Calculated properties

crystal & space group & case & theory & remark & diffusion barrier along [001] without ZPE correction [eV] & activation energy for migration parallel to [001] including r2SCAN zero-point energy [eV] \\
\hline
Pd$_2$Si & P$\bar{6}$2m & migration of the oxygen interstitial & RPBE on rescaled r2SCAN geometries & not checked against measurements; reaching this path from the most stable site may cost more & 0.95 & 0.95 \\
TaN & P-6m2 & F migration by the interstitial mechanism & PBEsol on rescaled r2SCAN geometries & not checked against measurements; a lower path may have been missed & 3.24 & 3.20 \\